Formula & Symmetry & Case & Functional & Remark & Result \\
\hline
the reaction Hf(MeCp)* → Hf(cyclo[C(CH2)CHCHCHCH])* + H* on Hf/N-terminated HfN(100) & - & - & rev-vdW-DF2 & this method missed its lab check; the barrier may be too low, as DFT didn't follow the whole path & reaction barrier measured from the adsorbed reactant 0.79 eV \\
free-standing (101) slab of polar orthorhombic (Pca21) Hf$_{0.5}$Zr$_{0.5}$O$_{2}$ with 8 cation layers & - & spontaneous polarization along c, Hf/Zr/Hf/Zr plane sequence, top and bottom surfaces each with 1 HCl added per 37 Å² & r2SCAN+rVV10 & not checked against measurements; includes the effect of the field from its faces' net charge; it may have no barrier to the lower form; only metastable & excess normal force per unit width per face along the 5.04 Å cell edge (positive in tension) -2.75 N/m; excess in-plane normal force per unit width per face perpendicular to the 5.04 Å cell edge (positive in tension) 0.66 N/m; magnitude of the shear component of the excess stress per face along the 5.04 Å axis 0.45 N/m \\
TiSi & Pnma & mode I cleavage on (110), FeB prototype, lattice setting b < c < a, cleavage between planes spaced 0.47 Å, both surfaces ending in Ti & DFT (r2SCAN) & - & tensile stress across the cleavage plane when rigidly opened by 1.05 Å 20.0 GPa; tensile stress across the cleavage plane when rigidly opened by 1.4 Å 12.9 GPa; tensile stress across the cleavage plane when rigidly opened by 1.9 Å 7.24 GPa; tensile stress across the cleavage plane when rigidly opened by 2.6 Å 3.58 GPa; tensile stress across the cleavage plane when rigidly opened by 3.6 Å 1.18 GPa \\
cubic Y$_{2}$O$_{3}$ & Ia-3 & substitutional manganese impurity at the yttrium site, charge -1, spin 5/2, on the Y site with 6 O at a mean 2.28 Å, about S6 symmetry, nucleus: Mn with 6 O at 2.30 Å, part of the defect and with the most spin & hybrid DFT (HSE06) & - & integrated spin magnetization in the atom's Voronoi volume 4.718 electrons; l = 0 projected spin population in the atom's PAW sphere 0.021 electrons; net p-electron spin within the atom's projector augmented-wave sphere 0.017 electrons; d-orbital spin population in the atom's PAW sphere 4.564 electrons \\
gaseous P(OH)(OiPr)2 & - & name: hydroxydiisopropoxyphosphine & ωB97X-D3(BJ) & - & energy of zero-point vibrations 5.834 eV \\
α-Al2O3 & R-3c & Ca on Al's site, charge 0, spin 1/2, about C1 symmetry, nucleus: Al with 6 O at 1.84 to 2.00 Å, 1.87 Å from the atom with the most spin & r2SCAN on HSE06 geometries & - & integrated spin magnetization in the atom's Voronoi volume -0.003 electrons \\
4H-SiC & - & complex formed by the oxygen interstitial and interstitial carbon, M$_{tot}$ = 1 μ_B at q = +1, M$_{tot}$ = 0 μ_B at q = 0 & hybrid DFT (HSE06) & - & (+/0) defect level above the top of the valence band 2.00 eV; (+/0) defect level below the bottom of the conduction band 1.14 eV \\
a-In–Ga–Zn–O with cation ratio In:Ga:Zn = 5:1:6 & - & Zn atom (bonded to 4 O; 3.73 Å from the defect) at interstitial H (charge -1; as H on metal; nearest metals Zn at 1.6 Å, Zn at 1.9 Å, In at 2.0 Å, Zn at 2.2 Å and In at 3.4 Å) & LAK on r2SCAN geometries & such values missed their lab check; a learned potential made the glass; usually not the lowest form at this charge & nuclear quadrupole coupling constant C_Q of ⁶⁷Zn 15.3 MHz \\
α-cristobalite SiO$_{2}$(101) surface with 4.9 single silanol groups per nm² & - & band of the bend of OH bonded to Si (mixed with the Si-O stretch of OH bonded to Si; motion of the slab's own bonds; one mode per cell) at the reacting site before the step O-SiMe3* + SiH2Cl2 → O-SiH2Cl* + SiMe3Cl (earlier: SiMe3(NMe2) binds at O-H and loses NMe2 as HNMe2), cell area 1.6 nm² & DFT (PBEsol) & not checked against measurements; rough, from few k-points & infrared band strength per cell, summed over the two in-plane axes 82 km/mol \\
Si(100)-(2×1), with one F on each dimer atom & - & surface F atom (bonded to Si of the adsorbate; 0.2 Å above the adsorbate-free surface's top heavy atom) beside reacted Si(OEt)4 (split into C6H15FO3Si (with F from the slab, with no bond to the surface) and C2H5O (on Si)), coverage 0.85 per nm² & r2SCAN+rVV10 & other products may be lower & bond length between surface F and adsorbate Si 1.61 Å \\
Zn2SnO4 (P4122) with In on 6.25% of the Zn sites (1.5×10²¹ cm⁻³) & - & periodic array of neutral dopants, site beside 6 O, at the undoped r2SCAN lattice, site symmetry 2, no spin-orbit coupling & LAK on r2SCAN geometries & not checked against measurements; another form is close in energy, and other methods may prefer it & valence-band shift ΔE$_{v}$ relative to the undoped crystal, aligned at the host cores -0.066 eV; valence-band-edge spectral weight after doping 95 %; fraction of the valence band edge state on indium 0.2 %; host-core-aligned shift of the conduction band minimum (CBM) with doping -0.115 eV; conduction-band-edge spectral weight after doping 99 %; In character at the bottom of the conduction band 3.7 % \\
monoclinic ZrO2 & P21/c & N on O's site next to Sc on Zr's site, charge -1, spin 1/2, on the O site with 4 Zr at a mean 2.21 Å, about C1 symmetry, nucleus: Sc with 6 O at 2.03 to 2.26 Å and 1 N at 2.56 Å, part of the defect, 2.56 Å from the atom with the most spin & r2SCAN on HSE06 geometries & this charge is never the stable one & integrated spin magnetization in the atom's Voronoi volume 0.021 electrons \\